DFT results

r2SCAN predicts that Na2CrTi2Se6 (P-1, #2) has a calculated bandgap of 0.36 eV.